{"compound": "LaCa₅N₄", "space_group": "C2/m, #12", "method": "PET-OMat-S (machine-learned potential)", "shear modulus (Hill average) [GPa]": 29.37, "Young's modulus (Hill average) [GPa]": 71.54, "Poisson's ratio (Hill average)": 0.218, "longitudinal speed of sound in a polycrystal [km/s]": 5.076, "transverse speed of sound in a polycrystal [km/s]": 3.049, "elastic Debye temperature [K]": 365.2}
{"compound": "strontium scandate (SrSc₂O₄)", "space_group": "Cmcm, #63", "system": "point defect Lu_{Sc}, 1 of 12 replaced", "method": "AM05", "remark": "doubtful: it includes the strain energy of another functional's geometry", "substitution energy [eV]": 0.20}
{"compound": "PdRb₂F₂Cl₂", "space_group": "Pmm2, #25", "method": "r²SCAN+D3(BJ)", "calculated widest gap near the Fermi level [eV]": 2.089, "calculated gap between filled and empty levels [eV]": 1.793}
{"compound": "AgLaF₄ (101) surface", "space_group": "P4/mmm, #123", "system": "d_slab = 9.9 Å", "method": "SG4", "ionization potential [eV]": 5.99}
{"compound": "Ru₅VSc₄", "space_group": "P4/mmm, #123", "system": "point defect Sc_{Ru}⁰ (site 2 of 3), 40-atom supercell, elemental reference states", "method": "r2SCAN meta-GGA", "formation energy [eV]": 1.43}
{"compound": "SnPb₂CaTeS₃", "space_group": "Pm, #6", "method": "r²SCAN0", "calculated band gap [eV]": 1.57}
{"compound": "YbAs", "space_group": "Fm-3m", "system": "La substituting for Yb, 1 in 16", "method": "SOGGA", "density of states within about 0.4 eV of the Fermi level [states/eV per atom]": 0.122}
{"compound": "Ga₇PAs₅Sb", "space_group": "Cm, #8", "system": "point defect Ga_{As}⁰ (site 3 of 5), 42-atom supercell, elemental reference states", "method": "r2SCAN meta-GGA", "remark": "doubtful", "formation energy [eV]": 2.19}
{"compound": "Al₃RhIr₂", "space_group": "P4/mmm, #123", "system": "point defect Al_{Ir}⁰, 24-atom supercell, elemental reference states", "method": "r²SCAN+SOC", "formation energy [eV]": 2.51}
{"compound": "TiClI₂", "space_group": "Cmcm, #63", "system": "point defect Va_{Ti}⁰, cell size N_atoms = 32", "method": "r²SCAN+D3(BJ)", "mean outward shift of the defect site's first shell of neighbours [Å]": 0.114, "largest shift of a host atom [Å]": 0.312}
{"compound": "RuWV (100) surface", "space_group": "P4/nmm, #129", "system": "d_slab = 7.6 Å", "method": "rev-vdW-DF2", "density of states within about 0.2 eV of the Fermi level [states/eV per atom]": 1.006}
{"compound": "ordered Cd₀.₅Hg₀.₅Te", "space_group": "I4̄2d, #122", "method": "HSE06 hybrid DFT", "calculated band gap [eV]": 0.69}
{"compound": "Al₂Ag₂La", "space_group": "I4/mmm, #139", "method": "r2SCAN meta-GGA", "lattice constant a [Å]": 4.534, "lattice constant c [Å]": 10.46, "density [g/cm³]": 6.308, "mean distance to the nearest neighbour [Å]": 2.769, "shortest distance between two atoms [Å]": 2.565}
{"compound": "HgZnSTe", "space_group": "P3m1", "method": "AM05", "calculated gap between filled and empty levels [eV]": 0.000}
{"compound": "In₇As₃Sb₄", "space_group": "C2/m, #12", "method": "r2SCAN meta-GGA", "density of states within about 0.4 eV of the Fermi level [states/eV per atom]": 0.485}
{"compound": "thorium monocarbide (ThC)", "system": "slab cut parallel to the (001) plane, thickness ~8 Å, Y replacing the outermost Th atoms", "method": "v2-sregTM", "density of states within about 0.2 eV of the Fermi level [states/eV per atom]": 0.778}
{"compound": "MnIr3", "space_group": "Pm-3m", "system": "(111) surface, 8.7 Å film", "method": "vdW-DF-cx", "density of states within about 0.2 eV of the Fermi level [states/eV per atom]": 1.200, "spin polarisation near the Fermi level [%]": 14.71, "largest spin moment on one atom [μB]": 3.541}
{"compound": "Mg2Zn3S3Te2", "space_group": "R3m", "system": "(11-20) surface, 4.1 Å film", "method": "DFT (PBEsol)", "ionization potential [eV]": 5.97}
{"compound": "Al₆Rh₅Pt", "space_group": "Cmmm, #65", "method": "DFT (PBEsol)", "density [g/cm³]": 9.038, "mean distance to the nearest neighbour [Å]": 2.574, "lattice constant a [Å]": 4.121, "lattice constant b [Å]": 12.37, "lattice constant c [Å]": 6.280, "mean distance from Rh to its 8 nearest neighbours [Å]": 2.586}
{"compound": "ZnCuY₂As₂O₂", "space_group": "P4̄m2, #115", "system": "point defect Va_{Zn}⁰, 32-atom supercell, elemental reference states", "method": "r²SCAN+SOC", "remark": "doubtful: it includes the strain energy of another functional's geometry", "formation energy [eV]": 1.94}
{"compound": "tricobalt boride (Co₃B)", "space_group": "Pnma, #62", "system": "(100) face, d_slab = 7.6 Å", "method": "r²SCAN+rVV10", "net magnetic moment [μB per atom]": 1.14}
{"compound": "MoVNb₂", "space_group": "Fm3̄m, #225", "method": "SevenNet-0 (machine-learned potential)", "longitudinal speed of sound in a polycrystal [km/s]": 5.373, "transverse speed of sound in a polycrystal [km/s]": 1.869, "elastic Debye temperature [K]": 248.5}
{"compound": "ZnFe₈ (110) surface", "space_group": "I4/mmm, #139", "system": "d_slab = 11.9 Å", "method": "HSE06 hybrid DFT", "net magnetic moment [μB per atom]": 2.56}
{"compound": "ZnRbP (112̄0) surface", "space_group": "P6₃/mmc, #194", "system": "d_slab = 8.1 Å", "method": "r²SCAN+D4", "electron affinity [eV]": 1.87}